Calculated properties

| crystal | space group | method | Bi 6s PDOS per atom integrated over occupied states | normalized first moment of the occupied Bi 6s projected density of states about E_F [eV] | Bi 6p PDOS per atom integrated over occupied states | normalized first moment of the occupied Bi 6p projected density of states about E_F [eV] | Zr 4d PDOS per atom integrated over occupied states | normalized first moment of the occupied Zr 4d projected density of states about E_F [eV] |
|---|---|---|---|---|---|---|---|---|
| rhombohedral Bi6ZrO12 | R-3 | r2SCAN meta-GGA | 1.7 | -8.20 | 1.3 | -3.86 | 1.8 | -3.33 |